First-principles data

| Crystal | Space group | System | Functional | Remark | Result |
|---|---|---|---|---|---|
| β-Si3N4(0001) with 6.0 NH2/nm² and 6.0 NH/nm² | - | loss peak (mostly the scissor of NH2 bonded to two Si) in the infrared difference spectrum (after less before, reacting groups only, field normal to the surface, 20 cm-1 line width) of the step N-MoCl4* + NH3 → N-MoCl3(NH2)* + HCl (earlier: MoCl5 binds at N-H and loses Cl as HCl; one surface proton had also moved), slab model with a cell area of 1.5 nm² | r2SCAN+rVV10 | not checked against measurements; the product may have lower forms | infrared intensity lost (per cell, as that of one line of the same height) 7.1 km/mol |
| Si dangling bond with two Si and one O back bonds near the Si(001)/Al2O3 interface | - | 0.6 Å into the Si from interface 1, the upper (001) face of Si against Al2O3, total charge +1, reaction: Si-H + H in a bond of the channel → bare Si + H2 | HSE06 | one path at one site in one model; an end point may not be fully relaxed; more than one step, with one saddle converged; this method missed its lab check | forward barrier 0.91 eV |
| Σ67 (972)[-111] symmetric tilt grain boundary in bcc Mo | - | - | PBEsol | the same calculation in r2SCAN missed its lab check | grain boundary energy 1.994 J/m² |
| amorphous SiO2 surface with 4.1 OH groups per nm² | - | band of the O-H stretch of hydrogen-bonded OH bonded to Si (the higher in wavenumber of 2 such; one mode per cell) at the reacting site before the step O-H* + SiMe3(NMe2) → O-SiMe2(NMe2)* + CH4, slab model with a cell area of 1.5 nm² | PBEsol | one small patch, and a learned potential made the glass | mean length of the stretching bonds 0.991 Å |
| gaseous SeH(tBu) | - | name: (tert-butyl)hydridoselenium | binary-encounter-Bethe (BEB) theory on Hartree-Fock orbitals with an ωB97M-V threshold | not checked against measurements | electron-impact ionization rate coefficient (Maxwellian electrons, kT = 2 eV) 5.6e-16 m³/s; electron-impact ionization rate coefficient (Maxwellian electrons, kT = 3 eV) 3.8e-15 m³/s; electron-impact ionization rate coefficient (Maxwellian electrons, kT = 5 eV) 2.2e-14 m³/s; electron-impact ionization rate coefficient (Maxwellian electrons, kT = 10 eV) 1.1e-13 m³/s |
| rutile TiO2 with 1 Er for Ti and 1 interstitial H in 8 formula units | - | lowest arrangement found, stress-free, space group P1, the ideal rutile cell's axes a ≤ b, single domain at 0 K and fixed strain | r2SCAN+rVV10 with PBEsol's Born charges and ε∞ | this method missed its lab check; the cell is polar, so this may be a frozen ferroelectric's response; undoped rutile TiO2 comes out much too soft | permittivity between fields of ±1 MV/cm (along c) 74.8; polarization induced by 1 MV/cm (along c, in the stiffer sense) 6.39 μC/cm²; energy density stored at 1 MV/cm (along c, in the stiffer sense) 3.15 J/cm³; polarization induced by 1 MV/cm (along c, in the softer sense) 6.67 μC/cm²; energy density stored at 1 MV/cm (along c, in the softer sense) 3.36 J/cm³ |
| zinc-blende SiGe | F-43m | vacancy of Si, an ordered alloy, in its lowest form at each charge | r2SCAN | the spin is unsure; not checked against measurements | transition level above valence band (+1/0) 0.00 eV; pressure coefficient of the transition level's height above the valence band (+1/0) -49 meV/GPa; pressure coefficient of the transition level's depth below the conduction band (+1/0) 31 meV/GPa |
| C6H5O monoanion in an aqueous medium | - | singlet; ligand, in any protonation state: phenolate | ωB97M-V/SMD//B3LYP-D4 with no outer waters | - | intrinsic atomic orbital charge on the most negative donor atom -0.88 e |
| GaN(0001), with H on three in four of the top Ga atoms | - | surface N atom (bonded to 4 Ga; 0.8 Å below the surface's top heavy atom; N-Ga 1.91 to 1.96 Å; one of 3 alike) | HSE06 ΔSCF on r2SCAN+rVV10 geometries | its lab check passed, but had no case like this; the slab has an unscreened polarization field | core-level N 1s binding energy (from the vacuum level, calibrated to one measured line) 402.52 eV |
| Al(N(CH3)2)2Br → Al(N(CH3)2)Br + N(CH3)2 (all species adsorbed, Al3Sc(111), Al/Sc termination) | - | - | rev-vdW-DF2 | this method missed its lab check | activation barrier from the adsorbed reactant 0.64 eV; energy of the transition state relative to the gas-phase reactant -1.51 eV |
| gaseous OsI3 | - | name: osmium triiodide | B2GP-PLYP-D3(BJ)//ωB97X-D3(BJ) | - | electronic energy of the sextet relative to the quartet 0.44 eV; electronic energy of the doublet relative to the quartet 0.49 eV |
| aqueous cleavage of the Sn-O bond of Sn(OH)3-OSn(OH)2CH3 (a cluster model of a tin-oxo resist) by HF with H3O⁺ | - | 3 extra explicit H2O, [preassociated etchant] = 1 M, via initial coordination of the entering group to the metal | ωB97M-V/SMD//B3LYP-D4 | this method missed its lab check; includes the metal's uptake of water; the metal may hold too few waters; forms with a further bridge, which can be much lower, were left out | electronic energy of the product complex relative to the separated reactants -172.0 kJ/mol |